crystal	symmetry	system	method	remark	isotropic hyperfine parameter a for ¹⁷O [MHz]	¹⁷O anisotropic hfi parameter (A∥ − a)/2 [MHz]
o-HfO2	Pca21, No. 29	La_{Hf}–Si_{Hf} pair, charge 0, spin 1/2, about C1 symmetry, nucleus: O with 3 Hf at 2.06 to 2.12 Å, 2.56 Å from the atom with the most spin	r2SCAN on HSE06 geometries	a lower, rearranged state exists; the electron may be partly the host's own; in a test radical the isotropic part was over 25% off the all-electron value	-11.5	-10.5
theta-Al2O3	-	Ga_{Al}–Mg_{Al} pair, charge +1, spin 1, on the Al site with 4 O at a mean 1.77 Å and the Al site with 6 O at a mean 1.93 Å, about C1 symmetry, nucleus: O with 2 Al at 1.83 to 1.97 Å and 1 Mg at 2.12 Å, with the most spin	r2SCAN on HSE06 geometries	in a test radical the isotropic part was over 25% off the all-electron value	-37.9	-47.4